Computed values

Calculations on a Zn atom (bonded to 5 O; 2.70 Å from the defect) at interstitial H (charge +1; as a hydroxyl; nearest metals Ga at 2.4 Å, Zn at 2.5 Å, Zn at 2.7 Å, Zn at 2.8 Å and Ga at 2.9 Å) in glassy InGaZnO₄ with DFT (r2SCAN) (remark: not checked against measurements; a learned potential made the glass; includes a lasting rearrangement of the glass; without the cell's charged background, about 0.2 eV higher per unit of positive charge; with the core hole its sign may differ) yield a Zn 1s XPS binding energy shift (initial-state approximation) referenced to the mean of all Zn sites in the defect-free film of -0.26 eV and a change in the atom's initial-state Zn 1s binding energy on introducing the defect of 0.28 eV.